Computed values

1. TcFe<sub>2</sub>Co intermetallic (space group Cmcm): PBEsol E<sub>f</sub> -0.05 eV/atom
2. LaY<sub>3</sub>O<sub>6</sub> (lanthanum yttrium oxide) (space group P1), NM calculation: r²SCAN+rVV10 E<sub>f</sub> -3.74 eV/atom
3. CuAgC (copper silver carbide) (space group P-3): r²SCAN E<sub>f</sub> 0.05 eV/atom
4. WBeB (tungsten beryllium boride) (space group Pnma): r²SCAN E<sub>f</sub> -0.31 eV/atom
5. Cs<sub>2</sub>ReF<sub>6</sub> (cesium rhenium fluoride) (space group P-3m1): r²SCAN E<sub>f</sub> -2.80 eV/atom
6. anti-K2NiF4-type Ba<sub>4</sub>As<sub>2</sub>O: r²SCAN+rVV10 E<sub>f</sub> -1.80 eV/atom
7. YBiIn<sub>2</sub>O<sub>6</sub> (yttrium bismuth indium oxide) (space group P3): r²SCAN+rVV10 E<sub>f</sub> -2.24 eV/atom
8. KBaFe3O6 (space group P21): r²SCAN+U E<sub>f</sub> -1.93 eV/atom